According to SevenNet-0 (machine-learned potential), Co₃IrNi₂ in No. 38 has a formation energy of 0.05 eV/atom. According to SevenNet-0+D3(BJ) (machine-learned potential), AgHg2GaS2Se2 in Cm has a volume of 25.1 Å³/atom. According to HSE06, sulvanite-type Cu3NbTe4 in P-43m (remark: doubtful) has a calculated smallest direct gap of 1.101 eV. According to MVS, La₂LiNiSn₄ in No. 38 (on the lattice of La2NiLiGe4) has a density of states within about 0.2 eV of the Fermi level of 0.307 states/eV per atom.